Calculated properties

1. P substituting for Rh at the Σ3 (111)[1-10] symmetric tilt grain boundary in CsCl-type RhAl, one solute atom per 0.61 nm²: PBEsol (remark: not checked against measurements; the fracture surfaces are metastable) Rice-Wang ΔW_sep per solute, most favorable free-surface site on either side of the fracture (< 0 embrittling) -1.41 eV
2. S_Sc at the Σ5 (210)[001] STGB in L1₂ Al3Sc, solute concentration at the boundary of 1 atom/1.12 nm²: r2SCAN (remark: not checked against measurements; a lower, rearranged form isn't counted) change in ideal work of separation per segregant atom, Rice-Wang thermodynamic model, segregant remaining at its as-fractured site (negative if embrittling) -1.31 eV, areal change in separation energy caused by the solute, with no solute rearrangement to other sites on the fracture surface -0.19 J/m², as-cleaved fracture-surface segregation energy relative to substitutional solute in bulk Al3Sc (negative = attractive) -2.62 eV
3. Cl at the (10-11)[1-210] symmetric tilt grain boundary of hcp Ru, solute concentration at the boundary of 1 atom/0.66 nm²: RPBE (remark: only its sign in r2SCAN was checked against measurements) Rice-Wang ΔW_sep per solute, most favorable free-surface site on either side of the fracture (< 0 embrittling) -5.60 eV
4. Sn-for-Ru substitution at the Σ5 (310)[001] symmetric tilt grain boundary in RuAl of CsCl type, solute concentration at the boundary of 1 atom/0.84 nm²: RPBE (remark: not checked against measurements) Rice-Wang ΔW_sep per solute, most favorable free-surface site on either side of the fracture (< 0 embrittling) -2.42 eV
5. Ru substituting for Al at the (112)[1-10] symmetric tilt grain boundary in θ-CuAl2, one solute atom per 0.83 nm²: RPBE (remark: not checked against measurements; a lower, rearranged form isn't counted; the fracture surfaces are metastable) Rice-Wang ΔW_sep per solute, most favorable free-surface site on either side of the fracture (< 0 embrittling) 0.08 eV
6. B at the coincidence interface of Ru(0001) with Al-terminated α-Al2O3(0001), one solute atom per 0.76 nm², matched at 3:1 surface cells, rotated by 30°, Al2O3 strained by -1.6% and -1.6%: RPBE (remark: the same calculation in r2SCAN missed its lab check; an idealized interface, with no sites tried inside the Al2O3; the cell's two interfaces act on each other across the thin layer; a lower structure may exist) Rice-Wang change in cleavage work per impurity atom (negative when embrittling), impurity left on the Ru side of the cleaved interface -0.66 eV
7. interstitial B at the coincidence interface of Al-terminated θ-CuAl2(001) with TiN(001), solute coverage 1 atom per 0.72 nm², 1:4 coincidence cell, 0° rotation, TiN strained 0.3% and 0.3%: PBEsol (remark: the same calculation in r2SCAN missed its lab check; an idealized interface, with no sites tried inside the TiN) Rice-Wang embrittlement energy per solute atom, signed negative for embrittlers and positive for cohesion enhancers, solute ending up on the TiN fracture surface 0.94 eV
8. O impurity at the Sigma 3 (111) symmetric tilt boundary about [1-10] in bcc W, solute concentration at the boundary of 1 atom/0.70 nm²: r2SCAN (remark: only its sign was checked against measurements) Rice-Wang ΔW_sep per solute, most favorable free-surface site on either side of the fracture (< 0 embrittling) -1.09 eV, areal change in separation energy caused by the solute, for the most favorable site on either fracture surface -0.25 J/m²
9. Ti in the symmetric tilt Σ3(112)/[1-10] GB of fcc Al, solute concentration at the boundary of 1 atom/0.78 nm²: r2SCAN (remark: only its sign was checked against measurements; may depend on the cell's size) Rice-Wang ΔW_sep per solute, most favorable free-surface site on either side of the fracture (< 0 embrittling) 0.39 eV, areal change in separation energy caused by the solute, for the most favorable site on either fracture surface 0.08 J/m²
10. Zn at the coincidence interface of Cu(111) with N-terminated WC-type TaN(0001), one solute atom per 0.66 nm², matched at 4:3 surface cells, rotated by 30°, TaN strained by -0.6% and -0.6%: RPBE (remark: the same calculation in r2SCAN missed its lab check; an idealized interface, with no sites tried inside the TaN; the fracture surfaces are metastable) Rice-Wang change in cleavage work per impurity atom (negative when embrittling), impurity left on the Cu side of the cleaved interface -0.13 eV
11. Ag segregated to the coincidence interface between Cu(111) and C-terminated 3C-SiC(-1-1-1), solute coverage 1 atom per 0.72 nm², 13:9 coincidence cell, 13.9° rotation, SiC strained -1.4% and -1.4%: PBEsol (remark: the same calculation in r2SCAN missed its lab check; an idealized interface, with no sites tried inside the SiC; includes a transfer of charge that parted faces wouldn't have) Rice-Wang embrittlement energy per solute atom, signed negative for embrittlers and positive for cohesion enhancers, solute ending up on the SiC fracture surface -0.01 eV
12. Co segregated to the coincidence interface between Ru(0001) and Si-terminated 3C-SiC(111), solute coverage 1 atom per 0.76 nm², 4:3 coincidence cell, 30° rotation, SiC strained 1.4% and 1.4%: PBEsol (remark: the same calculation in r2SCAN missed its lab check; an idealized interface, with no sites tried inside the SiC) Rice-Wang change in cleavage work per impurity atom (negative when embrittling), impurity left on the Ru side of the cleaved interface 0.13 eV
13. Mn substituting for W at the coincidence interface of tetragonal WSi2(110) with Ti-terminated TiN(111), solute coverage 1 atom per 0.71 nm², 4:9 coincidence cell, 0.2° rotation, TiN strained 1.2% and 0.4%: r2SCAN (remark: this method missed its lab check; an idealized interface, with no sites tried inside the TiN; the conductor would break within itself first) Rice-Wang embrittlement energy per solute atom, signed negative for embrittlers and positive for cohesion enhancers, solute ending up on the WSi2 fracture surface -0.66 eV, solute-induced change in the work of separation per unit area, with the solute left on the WSi2 fracture surface -0.15 J/m²
14. Cl replacing Si at the Σ3 (112)[1-10] symmetrical tilt grain boundary in C1 CoSi2, solute concentration at the boundary of 1 atom/1.04 nm²: r2SCAN (remark: not checked against measurements; the fracture surfaces are metastable) change in ideal work of separation per segregant atom, Rice-Wang thermodynamic model, segregant remaining at its as-fractured site (negative if embrittling) -2.56 eV, areal change in separation energy caused by the solute, with no solute rearrangement to other sites on the fracture surface -0.40 J/m², as-cleaved fracture-surface segregation energy relative to substitutional solute in bulk CoSi2 (negative = attractive) -3.74 eV
15. N interstitial at the (011) twin boundary of C54-type TiSi2, one impurity atom per 1.13 nm², a being the shortest cell edge and c the longest: r2SCAN (remark: not checked against measurements; the fracture surfaces are metastable) change in ideal work of separation per segregant atom, Rice-Wang thermodynamic model, segregant remaining at its as-fractured site (negative if embrittling) -1.40 eV, areal change in separation energy caused by the solute, with no solute rearrangement to other sites on the fracture surface -0.20 J/m², EFS^seg (interstitial site in bulk TiSi2, solute unmoved by the cleavage, negative = binding) -1.70 eV
16. Sb substituting for Si at the coincidence interface of C54 TiSi2(001) with Si-terminated 3C-SiC(111), one solute atom per 0.59 nm², matched at 3:7 surface cells, rotated by 10.7°, SiC strained by 1.6% and 1%, with a the shortest axis and c the longest: r2SCAN (remark: this method missed its lab check; an idealized interface, with no sites tried inside the SiC) Rice-Wang embrittlement energy per solute atom, signed negative for embrittlers and positive for cohesion enhancers, solute ending up on the TiSi2 fracture surface -1.45 eV, solute-induced change in the work of separation per unit area, with the solute left on the TiSi2 fracture surface -0.39 J/m²